Na2Pt(SeO3)2 (space group C2/m) | r²SCAN | main component Vzz of the EFG tensor at Na: 1.26 ×10²¹ V/m² | quadrupole asymmetry parameter for sodium: 0.94 | magnitude of the Na quadrupole coupling constant: 3.17 MHz | highest ν_NQR(Na): 1.80 MHz | main component Vzz of the EFG tensor at Se: -35.5 ×10²¹ V/m² | quadrupole asymmetry parameter for selenium: 0.03